Computed values

Crystal & System & Method & Remark & Result \\
\hline
amorphous Si$_3$N$_4$ with surface densities of 4.3 NH$_2$ and 4.3 NH per nm² & reaction [C2H3O2]* + Mo(MeCp)(CO)2(NO) → [C2H3O2]Mo(MeCp)(CO)(NO)* + CO (Mo(MeCp)(CO)2(NO) = dicarbonyl(methylcyclopentadienyl)(nitrosyl)molybdenum) at a full inhibitor layer of acetic acid (bound by AcOH + NH2* → C2H3O2* + NH3; 4.3 per nm²), A = 1.16 nm², P = 10 Pa & transition-state theory on rev-vdW-DF2//r2SCAN+rVV10 & not checked against measurements; an unconfirmed saddle; its edge-sharing tetrahedra may be unusually reactive; one patch of a glass that a learned potential made; the slab has a lower form; with estimated vibrations & Arrhenius parameter E$_a$ for the rate constant from the adsorbed state at 250 °C 1.89 eV; log10(k/s⁻¹) from the adsorbed state at 250 °C -5.9; log10(k_−1/s⁻¹) for the reverse step at 250 °C 7.4; log10 of the probability of reaction per gas-surface collision at 250 °C -17.6 \\
amorphous SiO$_2$ with 4.1 OH/nm² & reaction O-H* + MoO2Cl2 → O-MoO2Cl* + HCl at a full inhibitor layer of bis(dimethylamino)dimethylsilane (bound by SiMe2(NMe2)2 + H* → SiC4H12N* + C2H7N; 2.1 per nm²), less one molecule per cell,, A = 1.45 nm², P = 10 Pa & transition-state theory on r2SCAN+rVV10 & not checked against measurements; a higher saddle may lie on the way; an unconfirmed saddle; one patch of a glass that a learned potential made; the reference layer relaxed to a lower form; the slab has a lower form; with estimated vibrations & Arrhenius parameter E$_a$ for the rate constant from the adsorbed state at 400 °C 0.76 eV; log10 of the attempt frequency for reaction from the adsorbed state in s⁻¹ at 400 °C 13.2; log10(k/s⁻¹) from the adsorbed state at 400 °C 7.5; log10(k_−1/s⁻¹) for the reverse step at 400 °C 11.7; log10 of the probability of reaction per gas-surface collision at 400 °C -5.2 \\
bare Cu(111) & reaction C6H4N3* + H2O → benzotriazole + OH* at a full inhibitor layer of benzotriazole (bound by benzotriazole → C6H4N3* + ½ H2; 4.7 per nm²), 1.48 nm² cell, gas at 10 Pa & transition-state theory on r2SCAN+rVV10 & this method missed its lab check on layers' densities and losses; includes a rearrangement of the surface & Arrhenius parameter E$_a$ for the rate constant from the adsorbed state at 250 °C 0.03 eV; log10 of the attempt frequency for reaction from the adsorbed state in s⁻¹ at 250 °C 13.2; log10(k/s⁻¹) from the adsorbed state at 250 °C 12.9 \\
clean Ru(0001) surface & reaction Ru(EtCp)2 → C14H17Ru* + H* (by C-H scission; Ru(EtCp)2 = bis(ethylcyclopentadienyl)ruthenium) at a full inhibitor layer of 1,2-ethanedithiol (bound by ethanedithiol → C2H5S2* + ½ H2; 3.2 per nm²), less one molecule per cell,, A = 1.57 nm², P = 10 Pa & transition-state theory on optB88-vdW//r2SCAN+rVV10 & not checked against measurements; with estimated vibrations & Arrhenius parameter E$_a$ for the rate constant from the adsorbed state at 250 °C 0.48 eV; log10(k/s⁻¹) from the adsorbed state at 250 °C 8.2; log10(k_−1/s⁻¹) for the reverse step at 250 °C 7.1; log10 of the probability of reaction per gas-surface collision at 250 °C 0.0 \\
Cu$_2$O(100) surface bearing 5.6 bridging OH groups per nm², representing the native oxide of copper & reaction [C4H9O3P]H* + Hf(NMe2)4 → [C4H9O3P]Hf(NMe2)3* + HNMe2 (Hf(NMe2)4 = tetrakis(dimethylamido)hafnium) at a full inhibitor layer of butylphosphonic acid (bound by BuPO3H2 + OH* → PC4H10O3* + H2O; 5.6 per nm²), less one molecule per cell,, A = 1.43 nm², P = 10 Pa & transition-state theory on HSE06-D3(BJ)//r2SCAN+rVV10 & not checked against measurements; a higher saddle may lie on the way; a surface atom is drawn up, over an unknown barrier; from a constrained structure, not a true saddle; includes a rearrangement of the surface; the reference layer relaxed to a lower form; the top may be a constrained point on the way into the layer; with estimated vibrations & Arrhenius parameter E$_a$ for the rate constant from the adsorbed state at 250 °C 2.87 eV; log10(k/s⁻¹) from the adsorbed state at 250 °C -17.7; log10 of the probability of reaction per gas-surface collision at 250 °C -30.9 \\
amorphous TiO$_2$ with 4.1 OH/nm² & reaction O-H* + HfI4 → O-HfI3* + HI, A = 1.46 nm², P = 10 Pa & transition-state theory on ωB97M-V//r2SCAN+rVV10 & r2SCAN+rVV10 missed its lab check on sticking probabilities; one patch of a glass that a learned potential made & Arrhenius parameter E$_a$ for the rate constant from the adsorbed state at 250 °C 0.63 eV; log10(k/s⁻¹) from the adsorbed state at 250 °C 6.8; log10(k_−1/s⁻¹) for the reverse step at 250 °C 9.8; log10 of the probability of reaction per gas-surface collision at 250 °C 0.0 \\
clean (100)-oriented TiN surface & reaction [C4H9S]* + MoOF4 → F* + [C4H9S]MoOF3* at a full inhibitor layer of butanethiol (bound by BuSH → C4H9S* + ½ H2; 5.6 per nm²), A = 1.78 nm², P = 10 Pa & transition-state theory on rev-vdW-DF2//r2SCAN+rVV10 & not checked against measurements; from a constrained structure, not a true saddle; its electronic state is in doubt; the adsorbed precursor is ionized, so this holds only at about one per cell; the reference layer relaxed to a lower form; the top may be a constrained point on the way into the layer; with estimated vibrations & Arrhenius parameter E$_a$ for the rate constant from the adsorbed state at 400 °C 1.53 eV; log10(k/s⁻¹) from the adsorbed state at 400 °C 0.7; lg(r$_f$ / s⁻¹) per site, reverse reaction excluded, T = 400 °C -7.8 \\
amorphous HfO$_2$ with 6.7 OH/nm² & reaction O-H* + SnCl4 → O-SnCl3* + HCl, A = 1.19 nm², P = 10 Pa & transition-state theory on rev-vdW-DF2//r2SCAN+rVV10 & this method missed its lab check on sticking probabilities; a lower path may exist; one patch of a glass that a learned potential made; the saddle may be that of another motion & Arrhenius parameter E$_a$ for the rate constant from the adsorbed state at 250 °C 1.28 eV; log10(k/s⁻¹) from the adsorbed state at 250 °C 1.4; log10(k_−1/s⁻¹) for the reverse step at 250 °C 12.5; log10 of the probability of reaction per gas-surface collision at 250 °C -0.9 \\